DFT results

formula; symmetry; functional; result; experiment
CoBaO2; P3121, No. 152; r2SCAN+U; "density 5.63 g/cm³; energy above competing phases -2 meV/atom"; -
chalcopyrite SnZnSb2; -; r²SCAN; "density 5.63 g/cm³; energy above competing phases -38 meV/atom; cohesive energy 2.57 eV/atom"; density 5.752 g/cm³ (chalcopyrite, X-ray)
CrBaTeO6; C2, No. 5; r2SCAN+U; "shear modulus 38 GPa; Young's modulus 101 GPa"; -
Ba2TeI2; P-3m1; r2SCAN+rVV10; energy of formation -2.04 eV/atom; -